{"formula": "bare RuAl (110) substrate", "case": "surface Ru atom (bonded to H, 6 Al and 4 Ru, and to C of the adsorbate; 0.1 Å above the adsorbate-free surface's top heavy atom) beside reacted SiHMe3 (split into C2H6Si (on Ru), H (on Ru) and CH3 (on Ru)), adsorbate coverage of 1.00 per nm²", "xc": "RPBE ΔSCF on r2SCAN+rVV10 geometries", "remark": "its lab check passed, but had no case like this; other products may be lower", "Ru 3d5/2 relative binding energy (substrate line set to zero) [eV]": 0.12}
{"formula": "bare W(110)", "case": "reaction Ru(EtCp)2 → Ru(EtCp)* + EtCp* (Ru(EtCp)2 = bis(ethylcyclopentadienyl)ruthenium) at a full inhibitor layer of bis(dimethylamino)dimethylsilane (bound by SiMe2(NMe2)2 → SiC4H12N* + C2H6N*; 1.3 per nm²), 1.48 nm² cell", "xc": "r2SCAN+rVV10", "remark": "not checked against measurements; the inhibitors move aside, over an unknown barrier", "final-state energy with products adsorbed, relative to reactants at infinite separation [eV]": 0.25}
{"formula": "a-InGaZnO4 obtained at a quenching rate of 270 K ps⁻¹", "case": "In atom (with a share of the trapped electrons; neighbours O at 2.09, 2.14, 2.15 and 2.44 Å; nearest metal In at 2.86 Å; 2.17 Å from the defect) at an O vacancy (charge 0; the missing O was bonded to 2 In and 1 Ga; nearest metals In at 1.0 Å, In at 2.2 Å, Ga at 2.9 Å, Ga at 3.4 Å and Zn at 3.7 Å)", "xc": "LAK on r2SCAN geometries", "remark": "such values missed their lab check, which had only other elements; a learned potential made the glass; the structure isn't a minimum in HSE06", "indium-115 quadrupolar coupling C_Q [MHz]": -186, "electric field gradient asymmetry parameter": 0.64}
{"formula": "CaSi2", "sg": "R-3m", "case": "stoichiometric crystal", "xc": "RPBE + transition-state theory with r2SCAN vibrations", "remark": "the same calculation in r2SCAN missed its lab check on diffusion in compounds; a lower path may exist", "Ea of the formula-unit net-transport diffusivity (not tracer) at 300 °C, ⊥ c [eV]": 1.92, "base-10 logarithm of the in-plane (basal) formula-unit diffusion coefficient for net, non-tracer transport, in cm²/s, at 100 °C": -25.9, "base-10 logarithm of the in-plane (basal) formula-unit diffusion coefficient for net, non-tracer transport, in cm²/s, at 300 °C": -16.9, "base-10 logarithm of the in-plane (basal) formula-unit diffusion coefficient for net, non-tracer transport, in cm²/s, at 400 °C": -14.4}
{"formula": "am-Ga2O3", "case": "H atom (neighbours Ga at 1.61 Å (which has 3 O), Ga at 1.77 Å (5 O); nearest O at 2.33 and 2.56 Å) at an O vacancy holding one H (charge +1; as H on metal; the missing O was bonded to 3 Ga; nearest metals Ga at 1.7 Å, Ga at 1.9 Å, Ga at 2.1 Å, Ga at 3.3 Å and Ga at 3.4 Å)", "xc": "HSE06 on r2SCAN geometries", "remark": "such values missed their lab check, which had only other elements; a learned potential made the glass", "quadrupolar coupling C_Q(²H) [MHz]": 0.085, "electric field gradient asymmetry parameter": 0.43}
{"formula": "3C-GaP", "case": "B-on-Ga substitution, neutral defects at 1e20 cm⁻³", "xc": "r2SCAN + T-matrix and Boltzmann transport", "remark": "this method missed its lab check", "lattice contribution to the thermal conductivity at 200 K [W/m-K]": 86.9, "lattice contribution to the thermal conductivity at 400 K [W/m-K]": 47.1, "lattice contribution to the thermal conductivity at 600 K [W/m-K]": 32.0}
{"formula": "amorphous In-Ga oxide (In:Ga = 1:5)", "case": "Ga atom (bonded to 4 O; 3.88 Å from the defect) at an O vacancy (charge 0; the missing O was bonded to 3 Ga; nearest metals Ga at 1.5 Å, Ga at 1.6 Å, Ga at 2.2 Å, Ga at 3.5 Å and Ga at 3.9 Å)", "xc": "r2SCAN", "remark": "not checked against measurements; a learned potential made the glass; with the core hole its sign may differ", "Ga 1s binding energy shift in the initial-state approximation, relative to the Ga mean in the pristine film [eV]": -0.14, "initial-state gallium 1s core-electron binding energy minus that of the same atom without the defect [eV]": -0.03}
{"formula": "O vacancy in a TiN(001)/amorphous ZrO2/TiN(001) stack", "case": "in a-ZrO2, 9.4 Å from the outermost atomic plane of the electrode at interface 2, coordinated by 4 Zr, 8.6×10¹³ cm⁻²", "xc": "LAK", "remark": "one site in one model; includes a wider rearrangement of the stack; not checked against measurements", "defect formation energy at the electrode Fermi level, referenced to O2 molecules [eV]": 5.77, "scavenging energy for moving this site's O to an interstitial site inside the electrode (negative = favourable) [eV]": 7.73, "scavenging energy for moving this site's O into an existing N vacancy in the electrode (negative = favourable) [eV]": 1.28, "O transfer energy from this site to the nearer interface (negative = favourable) [eV]": 0.78}
{"formula": "amorphous In-Ga-Zn oxide (In:Ga:Zn = 4:2:3)", "case": "In atom (bonded to 5 O; 3.18 Å from the defect) at interstitial H (charge -1; as H on metal; nearest metals Zn at 1.7 Å, Zn at 1.8 Å, In at 2.4 Å, In at 3.2 Å and Ga at 3.2 Å)", "xc": "HSE06 on r2SCAN geometries", "remark": "such values missed their lab check, which had only other elements; a learned potential made the glass; usually not the lowest form at this charge; includes a lasting rearrangement of the glass", "indium-115 quadrupolar coupling C_Q [MHz]": 166}
{"formula": "N_O defect in a-In-Zn-O (In/Zn = 5/1)", "case": "at an O site originally bonded to Zn at 2.04 Å, In at 2.27 Å, In at 2.32 Å, In at 2.43 Å, In at 2.53 Å", "xc": "HISS", "remark": "a learned potential made the glass; not checked against measurements, and a related check on crystals missed; one site in one model", "charge-state transition level (-/+) under the CBM [eV]": 0.69, "charge-state transition level (-/+) referenced to the VBM [eV]": 2.13}
{"formula": "gaseous ScBr", "case": "name: scandium monobromide", "xc": "ωB97M-V without VV10//ωB97X-D3(BJ)", "remark": "a ground state's spin is unsure", "electric dipole moment [D]": 4.00}
{"formula": "molybdenum thermal ALD on Mo(321) with Mo((CH3)3CN)2(N(CH3)2)2 in the first half-cycle and H2O in the second", "case": "doses: 10 Pa for 2 s then 100 Pa for 10 s, with 5 s purges", "xc": "a mean-field microkinetic model on RPBE//rev-vdW-DF2 (worse than guessing on published processes)", "remark": "this model missed its lab check; every site acts as a step edge in the model; the model has no sink for the precursor's carbon, so any that stays limits growth; saturation is unsure, as dense layers rebuild the surface; no growth of Mo, with solid Mo2C favoured; that may be false, as this functional puts deposition too far uphill", "net growth per cycle (GPC) of Mo at 100 °C [atoms/nm²]": 0.00, "net growth per cycle (GPC) of Mo at 200 °C [atoms/nm²]": 0.00}
{"formula": "hydrogen-terminated 4H-SiC(000-1) surface", "case": "neutral S atom on C's site, simulation cell of area 0.98 nm²", "xc": "RPBE//r2SCAN+rVV10", "remark": "r2SCAN+rVV10 missed its lab check; a state is metallic, and so sensitive to the k-mesh", "segregation energy from the fifth atomic layer to the top atomic layer, with that site's H gone to the gas as ½ H2 (negative if favourable) [eV]": -2.42}
{"formula": "initially bare Si(111), with adatoms and rest atoms (2×2), after adsorbing 5.2 H per nm²", "case": "1.53 nm² cell", "xc": "HSE06//r2SCAN+rVV10", "remark": "a rebuilt layer, which a real surface needn't reach; r2SCAN+rVV10 missed its lab check on level shifts", "E_HOMO of the slab (vs. vacuum level) [eV]": -5.21, "absolute conduction band edge energy of the slab (vacuum scale) [eV]": -3.70}
{"formula": "NiCl2(10-14)", "case": "ligand transfer Cl* + HCOOH → HCOO* + HCl, which hands HCOO to a top Ni atom (originally bonded to 5 Cl), 1.44 nm² cell", "xc": "r2SCAN+rVV10", "q_Bader(Cl, reacting atom) at the TS [e]": -0.32, "q_Bader(H, reacting atom) at the TS [e]": 0.38}
{"formula": "cubic diamond (C)", "case": "substitutional Al atom, defect charge +1, spin moment 2 μB, phonon-electron scattering not included", "xc": "HSE06 (partly with r2SCAN force constants) + T-matrix and Boltzmann transport", "remark": "the same calculation in r2SCAN missed its lab check on dopants that give free carriers; leaves out scattering by the defect's spin or reorientation; rough, as its spin state depends on the k-points", "κ_lat(300 K) at a defect concentration of 1×10¹⁷ cm⁻³ [W/m-K]": 2590, "κL at room temperature with 1 × 10¹⁸ defects/cm³ [W/m-K]": 2410, "lattice thermal conductivity at room temperature for a defect concentration of 1 × 10¹⁹ cm⁻³ [W/m-K]": 1660, "lattice heat conductivity for 1 × 10²⁰ defects per cubic centimetre at room temperature [W/m-K]": 702, "lattice thermal conductivity at room temperature for a defect concentration of 1 × 10²¹ cm⁻³ [W/m-K]": 252}
{"formula": "4H-CSi", "case": "Al-on-Si substitution, 4H polytype, charge -1, on the Si site with 4 C at 1.89 to 1.90 Å, atom: C with 3 Si at 1.85 Å and 1 Al at 1.97 Å, 2.0 Å from the defect", "xc": "r2SCAN ΔSCF", "remark": "such values missed their lab check", "ΔEB(C 1s) relative to the same site in the perfect lattice [eV]": -1.07, "ΔEB(C 1s) relative to the perfect-crystal C site average [eV]": -1.05, "initial-state contribution to the C 1s core-level shift relative to the same site in the perfect crystal [eV]": -1.10, "final-state term of the C 1s CLS (referenced to the equivalent site in the defect-free bulk) [eV]": 0.03}
{"formula": "Ru(0001) (clean surface)", "case": "C atom (in CH3; bonded to 3 H, and to 3 Ru of the surface) of the adsorbed product of the step GaMe3 → GaMe2* + Me*, adsorbate coverage of 0.99 per nm²", "xc": "PBEsol ΔSCF on r2SCAN+rVV10 geometries", "remark": "its lab check passed, but had no case like this; the product may have lower forms", "C 1s core-level binding energy relative to EF (calibrated against one experimental peak) [eV]": 284.25}
{"formula": "the gas-phase dissociative ionization e⁻ + MoO2(acac) → MoO2⁺ + acac + 2 e⁻", "case": "acac: acetylacetonato", "xc": "B2GP-PLYP-D3(BJ)//ωB97X-D3(BJ)", "remark": "not checked against measurements; spin-contaminated", "thermodynamic energy threshold E_thr at 0 K [eV]": 13.98}
{"formula": "amorphous GaZnO_x (Ga/Zn = 1/5)", "case": "Zn atom (neighbours O at 1.96, 2.03 and 2.08 Å; H at 1.68 Å; nearest metal Zn at 2.81 Å; 1.68 Å from the defect) at an O vacancy holding two H (charge +2; as one H on metal and a hydroxyl; the missing O was bonded to 4 Zn; nearest metals Zn at 2.1 Å, Zn at 2.2 Å, Zn at 2.3 Å, Zn at 2.8 Å and Zn at 3.7 Å)", "xc": "LAK on r2SCAN geometries", "remark": "such values missed their lab check; a learned potential made the glass; the sign means little, as η is near 1", "electric quadrupole interaction constant C_Q(⁶⁷Zn) [MHz]": -13.4, "electric field gradient asymmetry parameter": 0.93}
{"formula": "amorphous SiO2 with 4.1 Si-CH3 per nm²", "case": "O atom (in a molecule with no bond to the surface; bonded to C; one of 6 alike) of intact adsorbed dicobalt hexacarbonyl tert-butylacetylene, coverage 0.69 per nm²", "xc": "PBEsol ΔSCF on r2SCAN+rVV10 geometries", "remark": "its lab check passed, but had no case like this; one small patch, and a learned potential made the glass", "O 1s XPS binding energy referred to the vacuum level of the surface before adsorption and calibrated to a single measured peak [eV]": 538.52, "O 1s relative binding energy (substrate line set to zero) [eV]": 1.22}
{"formula": "amorphous InGaZnO_x (In/Ga/Zn molar ratio 1/2/1)", "case": "O atom (neighbours Ga at 1.89 Å (which has 4 O), Ga at 1.89 Å (4 O), Ga at 1.98 Å (5 O)), quenched structure 3, no defects", "xc": "r2SCAN ΔSCF", "remark": "not checked against measurements; a learned potential made the glass", "O 1s XPS binding energy shift vs. the mean over O atoms in the defect-free film [eV]": 0.46}
{"formula": "aluminum–fluorine bond cleavage in AlF2(H2O)3-F by HF under aqueous conditions", "case": "3 additional explicit water molecules, 1 M etchant, pathway in which the metal first binds the incoming group", "xc": "ωB97M-V/SMD//B3LYP-D4", "remark": "this method missed its lab check; the change with temperature is unreliable; ωB97M-V's barriers on metals are below measured ones", "largest free energy barrier at 80 °C measured from the reactants or any preceding minimum [kJ mol⁻¹]": 34.6, "per-bond log10 TST rate (rate in s⁻¹) for 1 M etchant at T = 80 °C": 7.8}
{"formula": "c-BN", "case": "Mg interstitial defect, charge state +2, free-carrier scattering neglected", "xc": "HSE06 (partly with r2SCAN force constants) + T-matrix and Boltzmann transport", "remark": "the same calculation in r2SCAN missed its lab check on dopants that give free carriers; the defect's scattering is probably a little low; from a small supercell, whose images affect the defect strongly", "critical defect density nc for a 10% loss of lattice thermal conductivity (LTC) at room temperature [cm⁻³]": 2.7e+18, "critical defect density nc for a 50% loss of lattice thermal conductivity (LTC) at room temperature [cm⁻³]": 4.2e+19}
{"formula": "organosilica glass (SiCOH) with equimolar CH3 and Si (model composition Si22C22O33H66)", "case": "one H2O molecule, at the migration bottleneck of one glass model, centred 1.9 Å from the nearest atom before gas insertion, tightest contact 1.97 Å from guest H to host H", "xc": "PBE0-D3(BJ) on r2SCAN+rVV10 geometries", "remark": "not checked against measurements; the glass is a bond-switching model; a lower path may be missing", "ETS − E_gas for permeation (TS: highest point of the easiest path through the glass, gas: free-gas reference state) [eV]": -0.17, "diffusion activation energy ED (maximum along the most favourable pathway through the glass, measured from the most stable site) [eV]": 0.38}
{"formula": "HfO2 (polar orthorhombic Pca2₁) doped with Sr on 3.12% of the cation sublattice and charge-balanced by vacancies on 1.56% of O sites", "case": "(001) film, +3% epitaxial strain, one Hf31SrO63 SQS supercell", "xc": "PBEsol", "remark": "not checked against measurements", "a-axis length [Å]": 5.397, "lattice parameter b [Å]": 5.174, "c-axis lattice constant [Å]": 4.987}
{"formula": "amorphous Si3N4 (4.3 NH2/nm², 4.3 NH/nm²) after the reaction Mo(cht)(CO)3 → Mo(cht)(CO)2* + CO", "case": "reaction Mo(cht)(CO)2* + H2 → MoH(CO)2(cht·H)*, at a gas pressure of 10 Pa, in a 1.16 nm² simulation cell", "xc": "transition-state theory on r2SCAN+rVV10", "remark": "not checked against measurements; a lower path may exist; its edge-sharing tetrahedra may be unusually reactive; one patch of a glass that a learned potential made; the product can fall back, so it assumes a further step that takes 1 s; the slab has a lower form", "log10(r_net / s⁻¹) per site at 150 °C, competing reactions neglected": -16.7, "log10(r_net / s⁻¹) per site at 250 °C, competing reactions neglected": -15.6, "log10(r_net / s⁻¹) per site at 350 °C, competing reactions neglected": -14.8, "log10(r_net / s⁻¹) per site at 450 °C, competing reactions neglected": -14.3}
{"formula": "amorphous In-Ga-Zn oxide (In:Ga:Zn = 1:3:6)", "case": "O atom (neighbours Ga at 1.82 Å (which has 4 O), Zn at 1.92 Å (2 O), In at 2.07 Å (5 O); 3.2 Å from the defect) at an O vacancy (charge +1; the missing O was bonded to 1 Ga and 3 Zn; nearest metals Zn at 1.7 Å, Zn at 1.7 Å, Zn at 2.5 Å, Ga at 2.8 Å and Zn at 3.1 Å)", "xc": "LAK on r2SCAN geometries", "remark": "a learned potential made the glass; this form is never the stable one in HSE06", "Ns↑ − Ns↓ in the atom's PAW sphere [electrons]": 0.005, "p-projected spin density integrated over the atomic PAW sphere [electrons]": 0.041}
{"formula": "otherwise hydrogen-covered silicon (110) surface", "case": "reaction GeH4(g) → GeH3* + H* (dissociative adsorption; GeH3 goes to the Si atom and H to the Ge atom) at two bonded surface atoms (bare Si and bare Ge), surface supercell of 1.25 nm²", "xc": "HSE06-D3(BJ)//r2SCAN+rVV10 with a ωB97M-V cluster correction", "remark": "r2SCAN+rVV10 missed its lab check on barriers; a lower path may exist; one fragment hasn't reached its own site; other bonds change too", "reverse activation energy [eV]": 1.11}
{"formula": "4-atom Pd cluster on the bare α-Al2O3(0001) surface", "case": "before reaction with the surface", "xc": "HSE06+D3(BJ)//r2SCAN+rVV10", "remark": "the same calculation in r2SCAN+rVV10 missed its lab check; the flat form isn't level", "energy of the heaped or upright form less the flat-lying form [eV]": 0.26}
{"formula": "free-standing (001) slab of polar orthorhombic (Pca21) Hf0.5Zr0.5O2 with 6 cation layers", "case": "polar axis c, Hf and Zr in alternate planes, 1×2 cell, with 2 × (OH⁻ added on the positive face and H⁺ added on the negative face), doped with 1 Sr for Hf and 1 O vacancy per 53 Å² cell, dopants in the outermost cation layer at the polarization's positive face", "xc": "LDA on r2SCAN+rVV10 geometries", "remark": "not checked against measurements; includes a lasting rearrangement of the host; sensitive to the arrangement of H", "change in E_vac(positive polar face) − E_vac(negative polar face) due to doping [eV]": 0.51}
{"formula": "one Au atom on free-standing graphene with a six-atom hole (one ring) whose 6 rim atoms each carry one H", "case": "where it lands, in a periodic sheet of 72 atoms", "xc": "r2SCAN+rVV10", "work function Φ from the vacuum level on the atom's side [eV]": 4.54}